DFT results

Crystal, Symmetry, Theory, Result
Li2PuO4, Pnma, r2SCAN, density of states effective mass for electrons 4.9 m_0; effective conduction band density of states (300 K) 2.7e+20 cm⁻³; energy separation to the next conduction band of the same spin 0.00 eV; absolute energy difference between the majority- and minority-spin conduction band edges 0.96 eV; effective mass of a hole (m*h) 3.8 m_0; density-of-states mass md* for holes 4.2 m_0
LiGaHfBr6, P-31c, r²SCAN+rVV10, density of states effective mass for electrons 2.1 m_0; effective conduction band density of states (300 K) 7.5e+19 cm⁻³; energy separation to the next conduction band 0.21 eV; effective mass of a hole (m*h) 0.65 m_0; density-of-states mass md* for holes 0.62 m_0; effective valence band density of states (300 K) 1.2e+19 cm⁻³
C9H5N, "P-1, triclinic", r²SCAN+rVV10, density of states effective mass for electrons 3.7 m_0; effective conduction band density of states (300 K) 1.8e+20 cm⁻³; energy separation to the next conduction band 0.06 eV; effective mass of a hole (m*h) 4.9 m_0; density-of-states mass md* for holes 6.9 m_0; effective valence band density of states (300 K) 4.5e+20 cm⁻³
Sn5W8O22, "P63/m, hexagonal", r²SCAN+U, density of states effective mass for electrons 5.7 m_0; effective conduction band density of states (300 K) 3.4e+20 cm⁻³; energy separation to the next conduction band 0.00 eV; effective mass of a hole (m*h) 1.5 m_0; density-of-states mass md* for holes 3.3 m_0; effective valence band density of states (300 K) 1.5e+20 cm⁻³
C14H12CaN2O10, "P-1, triclinic", r²SCAN+rVV10, density of states effective mass for electrons 9.7 m_0; effective conduction band density of states (300 K) 7.6e+20 cm⁻³; energy separation to the next conduction band 0.03 eV; effective mass of a hole (m*h) 19 m_0; density-of-states mass md* for holes 9.3 m_0; effective valence band density of states (300 K) 7.1e+20 cm⁻³
RbScSe4, P4/nbm, r²SCAN+rVV10, density of states effective mass for electrons 2.7 m_0; effective conduction band density of states (300 K) 1.1e+20 cm⁻³; energy separation to the next conduction band 0.25 eV; effective mass of a hole (m*h) 0.44 m_0; density-of-states mass md* for holes 1.1 m_0; effective valence band density of states (300 K) 2.9e+19 cm⁻³
C7H10O6, P21, r²SCAN+rVV10, density of states effective mass for electrons 8.4 m_0; effective conduction band density of states (300 K) 6.1e+20 cm⁻³; energy separation to the next conduction band 0.00 eV; density-of-states mass md* for holes 21 m_0; effective valence band density of states (300 K) 2.5e+21 cm⁻³; energy offset between the first and second valence bands 0.00 eV
Ag2In2SiS6, "Cc, monoclinic", r2SCAN, density of states effective mass for electrons 0.25 m_0; effective conduction band density of states (300 K) 3.1e+18 cm⁻³; energy separation to the next conduction band 0.90 eV; effective mass of a hole (m*h) 1.5 m_0; density-of-states mass md* for holes 1.4 m_0; effective valence band density of states (300 K) 4.1e+19 cm⁻³